Simulation summary

When a free-standing 0.44 nm thick (112) film of NbP in I41md (4 atomic layers, unlike faces with the top one Nb-terminated) is calculated with PBEsol + non-self-consistent spin-orbit coupling on rescaled r²SCAN geometries, the density of states at the Fermi level is 0.138 states/(eV atom).

When a suspended 0.65 nm diameter [100]-oriented nanowire of Ir in Fm-3m, No. 225 (9 atoms per repeat) is calculated with RPBE on rescaled r²SCAN geometries (remark: functionals differ widely on its moments; its moments gain little, and may vanish with more k-points), the density of states at the Fermi level is 1.93 states/(eV atom).

When randomly located nitrogen interstitial defects (N_i) in AlRu in Pm-3m, No. 221 (6.1 per 100 lattice sites) is calculated with DFT (PBEsol), the density of states at the Fermi level is 0.75 states/(eV atom).

We ran DFT (PBEsol) on random substitution of silicon by boron in TiSi2 in Fddd, No. 70 (11.9 per 100 lattice sites, or 18% of the Si sites) and found that its density of states at the Fermi level is 0.44 states/(eV atom).

We ran LDA on PBEsol geometries on random substitution of tungsten by aluminum in W2N in I41/amd, No. 141 (12.0 per 100 lattice sites, or 18% of the W sites) and found that its density of states at the Fermi level is 0.41 states/(eV atom).

We ran r²SCAN on PBEsol geometries on Ni lattice sites left vacant at random in NiSi in Pnma, No. 62 (6.2 per 100 lattice sites, or 12% of the Ni sites) (remark: a cell changed shape, which a film might not allow) and found that its density of states at the Fermi level is 0.27 states/(eV atom).

When a freestanding 1.16 nm (100) film of TaP in I41md, No. 109 (7 atomic layers) is calculated with RPBE on rescaled r²SCAN geometries, the density of states at the Fermi level is 0.283 states/(eV atom).

We ran LDA on PBEsol geometries on N lattice sites left vacant at random in TaN in Fm-3m, No. 225 (5.8 per 100 lattice sites, or 12% of the N sites) (remark: the perfect host distorts too) and found that its density of states at the Fermi level is 0.33 states/(eV atom).

When a suspended 0.55 nm diameter [10-10]-oriented nanowire of Os in P63/mmc, No. 194 (8 atoms per repeat) is calculated with RPBE on rescaled r²SCAN geometries (remark: functionals differ widely on its moments; its moments gain little, and may vanish with more k-points), the density of states at the Fermi level is 1.03 states/(eV atom).

When random substitution of tungsten by silicon in WC in P-6m2, No. 187 (2.9 per 100 lattice sites, or 6% of the W sites) is calculated with DFT (PBEsol), the density of states at the Fermi level is 0.23 states/(eV atom).

We ran DFT (r2SCAN) on a freestanding 3.13 nm (001) film of MoSi2 in I4/mmm, No. 139 (24 atomic layers, both faces Si-terminated and cut 1.29 Å above the next Mo layer) and found that its density of states at the Fermi level is 0.123 states/(eV atom).

When random substitution of rhodium by silicon in RhSi in Pnma, No. 62 (12.0 per 100 lattice sites, or 24% of the Rh sites) is calculated with DFT (PBEsol) (remark: a cell changed shape, which a film might not allow), the density of states at the Fermi level is 0.28 states/(eV atom).